PBEsol gives Si: silicon with 2 O and 2 P added, and 2 Si removed, in charge state +1, structure b71c42 a net change in energy since the start of -0.14 eV.